Simulation summary

r²SCAN+rVV10 gives vacant O site near the boundary between non-crystalline SiO2 and non-crystalline InGaZnO4 (model 2) (5.4 Å into the amorphous SiO2 from interface 1, total charge 0, reaction: Si-Si + a free H atom → Si• + H-Si, or a bridge of H) (remark: one path at one site in one model; the start was held apart, and is no minimum; a doubtful saddle; no saddle lies above both ends; not checked against measurements) a forward barrier of 0.00 eV.

HSE06 predicts that host In-O bond close to the interface of an amorphous Al2O3 film on amorphous InGaZnO4 (2.0 Å into the amorphous InGaZnO4 from interface 1, total charge 0, reaction: among the atoms of In-O + HF, a step that breaks In-O, In-O, In-O, In-O, Zn-O, O-Al and O-H and forms In-O, In-O, In-F, In-O, O-Al, O-Al and O-H) (remark: one path at one site in one model; a more direct path may be much lower; may include a change elsewhere in the stack; not checked against measurements) has a forward barrier of 0.82 eV and a reverse barrier of 1.41 eV.

RPBE predicts that an interfacial Si dangling bond with two Si and one O neighbours at SiO2 on Si0.75Ge0.25(001) coherently strained to Si (0.7 Å into the Si0.75Ge0.25 from interface 2, total charge 0, reaction: Si• + H2 → Si-H + H) (remark: one path at one site in one model; the released atom ends up bonded, not free; the same calculation in HSE06 missed its lab check) has a forward barrier of 0.36 eV, a reverse barrier of 0.41 eV and a reaction energy (final less initial state) of -0.05 eV.

LC-ωPBE gives a C dangling bond (backed by three Si) near the interface of nitrided SiO2 on 4H-SiC(11-20) (0.7 Å into the 4H-SiC from interface 2, total charge 0, reaction: C• + H2 → C-H + H) (remark: one path at one site in one model; the same calculation in HSE06 missed its lab check) a forward barrier of 0.67 eV, a reverse barrier of 0.70 eV and a reaction energy (final less initial state) of -0.03 eV.

HSE06 gives a Ge dangling bond (backed by two Ge and one O) near the interface of Al2O3 on Ge(001) (0.3 Å into the Ge from interface 2, the lower (001) face of Ge against Al2O3, total charge +1, reaction: Ge-H → bare Ge + H in a nearby bond) (remark: one path at one site in one model; a route with other bond changes is lower; a carrier stays in the bands, so the reacting atoms have another charge; not checked against measurements) a forward barrier of 1.85 eV and a reverse barrier of 0.39 eV.

r²SCAN+rVV10 predicts that an O vacancy near the interface of SiO2 on Si(001) (model 2) (1.4 Å into the Si from interface 1, total charge 0, reaction: Si-Si + NH3 → Si-NH2 + H-Si) (remark: one path at one site in one model; the bonds that change differ from those named; may include a change elsewhere in the stack; not checked against measurements) has a forward barrier of 1.16 eV, a reverse barrier of 0.81 eV and a reaction energy (final less initial state) of 0.35 eV.

r²SCAN+rVV10 predicts that an O vacancy near the interface of monoclinic HfO2(001) on amorphous SiO2 (0.6 Å into the amorphous SiO2 from interface 1, total charge 0, reaction: the O vacancy + H2 → 2 H on its cations) (remark: one path at one site in one model; a lower spin state wasn't relaxed; not checked against measurements) has a forward barrier of 0.33 eV and a reverse barrier of 1.80 eV.

r²SCAN+rVV10 predicts that a gallium dangling bond back-bonded to three nitrogen atoms near the interface of Al2SiO5 with the (0001) surface of GaN (0.9 Å into the GaN from interface 1, the Ga face, (0001), of GaN against Al2SiO5, total charge 0, reaction: Ga• + H2 → Ga-H + H) (remark: one path at one site in one model; the released atom ends up bonded, not free; not checked against measurements) has a forward barrier of 0.60 eV.

HISS gives oxygen vacancy near the interface of silicon (001) with HfO2 (1.1 Å into the amorphous HfO2 from interface 1, the upper (001) face of Si against HfO2, total charge +1, reaction: H in the O vacancy → the vacancy + H on a nearby anion) (remark: one path at one site in one model; not checked against measurements) a forward barrier of 1.72 eV.

r²SCAN+rVV10 gives V_O near the a-Al2O3/a-InGa3Zn2O8 interface (6.7 Å into the amorphous InGa3Zn2O8 from interface 2, total charge 0, reaction: the O vacancy + H2 → 2 H on its cations) (remark: one path at one site in one model; not checked against measurements) a forward barrier of 1.14 eV, a reverse barrier of 0.83 eV and a reaction energy (final less initial state) of 0.31 eV.

r²SCAN gives a Si dangling bond (backed by two N and one O) near the interface of Si2N2O on Si(001) (3.5 Å into the amorphous Si2N2O from interface 1, total charge 0, reaction: Si-H + H2O → Si-OH + H2) (remark: one path at one site in one model; not checked against measurements) a forward barrier of 1.64 eV, a reverse barrier of 1.76 eV and a reaction energy (final less initial state) of -0.12 eV.

HISS predicts that V_O near the a-Al2O3/a-In3GaZn2O8 interface (0.6 Å into the amorphous In3GaZn2O8 from interface 2, total charge 0, reaction: the O vacancy + H2 → 2 H on its cations) (remark: one path at one site in one model; an end point may not be fully relaxed; not checked against measurements) has a forward barrier of 0.69 eV.